Computed values

r2SCAN meta-GGA run on LuScNi₄ in F4̄3m finished: atomic volume = 13.8 Å^3/atom
r²SCAN+rVV10 run on (H₃O)₂KAl₃F₁₂ in R3̄m finished: atomic volume = 12.6 Å^3/atom
r²SCAN+rVV10 fit to orders, mean field run on rhombohedral chromic chloride, transition: Curie finished: mean-field Curie temperature from energy mapping = 50 K
HSE06 hybrid DFT run on ordered K₁.₅Na₀.₅O in P4/nmm finished: magnetic moment per atom = 0.00 μ_B/atom
r2SCAN meta-GGA run on CaEu₂(PO₄)₂ in R3̄m finished: atomic volume = 12.3 Å^3/atom
r²SCAN+rVV10 run on CsHoS₂ in R3̄m finished: mass per unit volume = 5.33 g/cm3, ΔE vs. competing phases = -103 meV atom⁻¹
r2SCAN meta-GGA run on TmNi4In2 in I4/mmm finished: mass per unit volume = 9.67 g/cm3, ΔE vs. competing phases = 181 meV atom⁻¹, DOS(E_F) = 0.60 per eV per atom
r²SCAN+rVV10 run on CdMnO3 in R-3 finished: mass per unit volume = 6.45 g/cm3, atomization energy per atom = 4.47 eV/atom
r2SCAN meta-GGA run on LuFe₂SiC in Cmcm finished: maximum local magnetic moment = 1.73 μB, magnetisation μ_0M = 0.00 T, absolute value of the spin polarization at E_F = 0.0 %, energy of the lowest non-ferromagnetic order relative to the ferromagnetic state = -99 meV per magnetic atom
r²SCAN+rVV10 run on NbOF3 in I4 finished: magnetic moment per atom = 0.00 μ_B/atom
HSE06 hybrid DFT run on ordered Na₀.₈Li₂.₂NbO₄ in I4̄ finished: atomic volume = 12.2 Å^3/atom
r²SCAN+rVV10 run on Ba2CoTaSe6 in Pnnm finished: theoretical band-gap energy = 0.00 eV
r²SCAN+rVV10 run on BaLaAgTe₃ in Cmcm finished: mass per unit volume = 6.22 g/cm3, ΔE vs. competing phases = -35 meV atom⁻¹, atomization energy per atom = 4.42 eV/atom
HSE06 hybrid DFT run on CrNbVO₆ in C2 finished: theoretical band-gap energy = 2.43 eV
r²SCAN+U run on NaV₄O₈ in Pm finished: magnetic moment per atom = 0.00 μ_B/atom
r2SCAN meta-GGA run on La2MgReO6 in P21/c finished: mass per unit volume = 7.72 g/cm3, ΔE vs. competing phases = 90 meV atom⁻¹, atomization energy per atom = 6.37 eV/atom
DFT (PBE) run on MnPtZn₂ in Fm3̄m finished: ΔE_f = -0.29 eV/atom
DFT (PBE) run on RhPd₂Pt₆ in Immm finished: ΔE_f = -0.01 eV/atom
DFT (PBE) run on V in Im-3m finished: compression modulus = 184 GPa [experiment: bulk modulus = 161.9 GPa (isothermal)]
DFT-LDA run on TiZn in P4/mmm finished: magnetic moment per atom = 0.00 μ_B/atom
r2SCAN meta-GGA run on CoCu₂Be₂ in P4/mmm finished: ΔE_f = -0.16 eV/atom
r2SCAN meta-GGA run on In₂PS in P2/m finished: ΔE_f = -0.46 eV/atom
r²SCAN+rVV10 run on RbFe₂Se₃ in Cmcm finished: ΔE_f = -0.79 eV/atom
r2SCAN meta-GGA run on Cs₃Fe₄S₆ in P1̄ finished: mass per unit volume = 3.72 g/cm3, ΔE vs. competing phases = 13 meV atom⁻¹, atomization energy per atom = 3.95 eV/atom
HSE06 with spin-orbit coupling run on Ba2AsP5 in Cm finished: offset of the lowest direct bandgap above the fundamental bandgap (HSE06 hybrid functional with spin–orbit interaction) = 0.10 eV, SOC-induced band gap narrowing (HSE06) = 0.00 eV
HSE06 hybrid DFT run on Al(CO₃)(OH)·H₂O in Pc finished: theoretical E_g^dir = 7.11 eV, mass per unit volume = 2.31 g/cm3, ΔE vs. competing phases = 26 meV atom⁻¹
r²SCAN+rVV10 run on La₄Cu₃Sb₈ in I4̄2m finished: ΔE_f = -0.89 eV/atom
r²SCAN+rVV10 run on Na2Pb2Fe5O11 in P1 finished: magnetic moment per atom = 0.20 μ_B/atom
HSE06 hybrid DFT run on Na4TiS4 in I-42m finished: theoretical E_g^dir = 3.54 eV
r2SCAN meta-GGA run on ordered Na₁.₅Li₀.₅GeO₃ in P1 finished: atomic volume = 13.0 Å^3/atom
PBEsol, quasi-harmonic to first order run on Yb₂AlSi₂ in P4/mbm finished: average linear thermal expansion coefficient at 300 K (PBEsol) = 12.8 ×10⁻⁶ K⁻¹, DFT-PBEsol average linear TEC in the range 300–1000 K = 13.7 ×10⁻⁶ K⁻¹, average Grüneisen parameter at 300 K (PBEsol) = 1.46, isochoric thermal pressure coefficient at 300 K calculated with the PBEsol functional = 2.97 MPa/K
HSE06 hybrid DFT run on Ba₃ZnMn₂O₆ in C2 finished: atomic volume = 17.3 Å^3/atom